DFT results

Q: What does DFT (PBEsol) give for orthorhombic hafnium niobium tantalum carbide HfNb2TaC4 (Pmmm, No. 47)?
A: The bulk modulus B0 is 308 GPa.

Q: What does DFT (PBEsol) give for tetragonal ordered Hf0.5Ti0.5Ir2Zn (P4/mmm, No. 123)?
A: The volume per atom is 14.5 Å³/atom.

Task: estimate the DD-r²SCANH+SOC result for rhombohedral cesium tin fluoride CsSnF3 (R3c, No. 161).
Answer: theoretical VBM–CBM gap 6.71 eV

Task: estimate the DFT (PBEsol) result for tetragonal TaIr intermetallic (P4/mmm, No. 123) (+0.5% uniaxial strain along [100]).
Answer: frequency of the lowest Γ-point optical mode (negative values denote imaginary frequencies) 125.3 cm-1

Q: What does PBEsol+DMFT give for cubic cesium potassium molybdenum fluoride Cs2KMoF6 (Fm-3m, No. 225)?
A: The theoretical VBM–CBM gap is 3.57 eV.

Task: estimate the DFT (PBEsol) result for RhPt5 (C2/m) (+3.6% uniaxial strain along [100], other dimensions held).
Answer: density of electronic states g(E) within roughly 0.2 eV on either side of the Fermi level 1.930 states/eV per atom, strain energy 21.48 meV per atom and σ (uniaxial, tension positive) 12.11 GPa

Q: What does DFT (LDA) give for monoclinic magnesium cadmium zinc oxide MgCdZnO3 (P2_1/m, No. 11)?
A: The volume per atom is 10.5 Å³/atom.

Task: estimate the RPA@r²SCAN result for ZrGa2 (P6/mmm).
Answer: formation energy -0.54 eV/atom